{"formula": "La2MgRh2", "sg": "P4/mbm, No. 127", "xc": "r²SCAN", "interband contribution to ε_2 at 0.5 eV": 67, "interband contribution to ε_2 at 0.75 eV": 41, "interband contribution to ε_2 at 1 eV": 40, "interband contribution to ε_2 at 1.25 eV": 34, "interband contribution to ε_2 at 1.5 eV": 34, "interband contribution to ε_2 at 2 eV": 22}
{"formula": "La2RuInC", "sg": "P4/mmm", "xc": "r²SCAN", "bare Drude plasma energy [eV]": 3.95, "lowest bare plasma energy over all polarisations [eV]": 3.72, "lowest plasmon energy [eV]": 12.10, "localized surface plasmon resonance quality factor −ε_1/ε_2 at 633 nm": 0.30, "solar absorptance at zero transmittance [%]": 42, "T_lum (film thickness 10 nm) [%]": 29}
{"formula": "Fr3CmSb2O6", "sg": "P-3m1, No. 164", "xc": "r²SCAN", "electron effective mass [m_e]": 1.90}
{"formula": "Ba2AgZn3", "sg": "Cm, No. 8", "xc": "r²SCAN", "cell volume per atom [Å^3/atom]": 26.4}
{"formula": "K4CrO4", "sg": "P-1, No. 2", "xc": "r2SCAN+U", "m_h* (12° from b) [m_e]": 6.4, "m* of holes at 20° from the normal to (100) [m_e]": 15}
{"formula": "La2TiPt3Ge4", "sg": "P-4m2, No. 115", "xc": "r²SCAN", "ħω_p [eV]": 3.05, "rms Fermi velocity ⟨v_F²⟩^(1/2) [×10⁵ m/s]": 3.97, "ρ·λ [×10⁻¹⁶ Ω m²]": 25.3, "lowest plasma frequency ω_p [eV]": 1.06, "largest intraband plasma frequency [eV]": 3.66, "resistivity–mean free path product along the best axis [×10⁻¹⁶ Ω m²]": 18.4}
{"formula": "MgRh6Bi4", "sg": "P-6m2, No. 187", "xc": "r²SCAN", "cell volume per atom [Å^3/atom]": 19.3}
{"formula": "NbIr8", "sg": "I4/mmm, No. 139", "xc": "r²SCAN", "Nb 4d electron count per atom (filled states)": 4.1, "occupied Nb 4d band centre relative to E_F [eV]": -3.53, "Ir 5d electron count per atom (filled states)": 7.8, "occupied Ir 5d band centre relative to E_F [eV]": -3.62}
{"formula": "Ra2YPtO6", "sg": "Fm-3m", "xc": "r²SCAN", "shortest Pt–O bond length [Å]": 2.00, "shortest Y–O bond length [Å]": 2.23, "shortest Ra–O bond length [Å]": 2.99}
{"formula": "MgNi2Ga2", "sg": "P4/mbm, No. 127", "xc": "r²SCAN", "Ni 3d electron count per atom (filled states)": 9.0, "occupied Ni 3d band centre relative to E_F [eV]": -2.19, "Ga 4s electron count per atom (filled states)": 1.2, "occupied Ga 4s band centre relative to E_F [eV]": -7.42, "Ga 4p electron count per atom (filled states)": 2.7, "occupied Ga 4p band centre relative to E_F [eV]": -4.07}
{"formula": "V3CoNi2", "sg": "P4/mmm, No. 123", "xc": "r²SCAN", "net magnetization [Bohr magnetons per atom]": 0.00}
{"formula": "Ba4AgCuO6", "sg": "Cmcm", "xc": "HSE", "calculated band gap [eV]": 2.28}
{"formula": "Tl2SeO3", "sg": "C2/m, No. 12", "xc": "r2SCAN+rVV10", "effective mass of electrons along the ab-plane normal [m_e]": 0.37, "conduction-band effective mass along b [m_e]": 0.75, "electron mass parallel to the a-axis [m_e]": 1.1}
{"formula": "Ba2La4As3O2", "sg": "I4/mmm", "xc": "r2SCAN+rVV10", "Ba 5p electron count per atom (filled states)": 5.9, "occupied Ba 5p band centre relative to E_F [eV]": -14.31, "La 5d electron count per atom (filled states)": 1.9, "occupied La 5d band centre relative to E_F [eV]": -2.79, "La 4f electron count per atom (filled states)": 0.2, "occupied La 4f band centre relative to E_F [eV]": -2.83}
{"formula": "C12H12N2S2", "sg": "P21", "xc": "r2SCAN+rVV10", "ΔH_f [eV atom⁻¹]": 0.04}
{"formula": "ScTi5Ru6", "sg": "Immm, No. 71", "xc": "r²SCAN", "ΔH_f [eV atom⁻¹]": -0.81}
{"formula": "Ta4FeZn", "sg": "P4/mcc, No. 124", "xc": "r²SCAN", "NN Fe–Fe separation [Å]": 2.48, "NN Zn–Zn separation [Å]": 2.48, "shortest Ta–Fe bond length [Å]": 2.60}
{"formula": "Ca2LaInN", "sg": "P4/mmm, No. 123", "xc": "r2SCAN+rVV10", "interband contribution to ε_2 at 0.5 eV": 19, "interband contribution to ε_2 at 0.75 eV": 11, "interband contribution to ε_2 at 1 eV": 5.0, "interband contribution to ε_2 at 1.25 eV": 4.3, "interband contribution to ε_2 at 1.5 eV": 5.5, "interband contribution to ε_2 at 2 eV": 8.7}
{"formula": "SrIrSb", "sg": "C2/m, No. 12", "case": "193Ir Mössbauer resonance", "xc": "r2SCAN+rVV10", "δ_IS (Ir, rel. to Ir metal) [mm/s]": -0.20}
{"formula": "Cu2MgV2O8", "sg": "C2/m, No. 12", "xc": "r²SCAN", "electron effective mass [m_e]": 13.00}
{"formula": "K5AsS4Br2", "sg": "Amm2, No. 38", "xc": "r2SCAN+rVV10 shifted to the HSE06 gap", "n(0)": 1.78, "optical dielectric constant": 3.18, "refractive index n (λ = 589 nm)": 1.83, "birefringence in the long-wavelength limit": 0.005, "birefringence Δn at 589 nm": 0.004, "Abbe coefficient": 23}
{"formula": "Rh2FeSi", "sg": "I4/mmm, No. 139", "xc": "r²SCAN", "ħω_p [eV]": 5.39, "rms Fermi velocity ⟨v_F²⟩^(1/2) [×10⁵ m/s]": 7.36, "ρ·λ [×10⁻¹⁶ Ω m²]": 14.0, "lowest plasma frequency ω_p [eV]": 4.46, "largest intraband plasma frequency [eV]": 6.87, "resistivity–mean free path product along the best axis [×10⁻¹⁶ Ω m²]": 8.72}
{"formula": "PdTe", "sg": "R3m", "expt.": "PdTe (NiAs type, P63/mmc): band gap = 0 eV (a metal, no gap)", "xc": "HSE", "calculated band gap [eV]": 0.00}
{"formula": "Y2Pd4GaGe3", "sg": "P-4m2, No. 115", "xc": "r²SCAN", "average Y Bader charge [e]": 1.79, "average Pd Bader charge [e]": -0.87, "average Ga Bader charge [e]": 0.27, "average Ge Bader charge [e]": -0.12}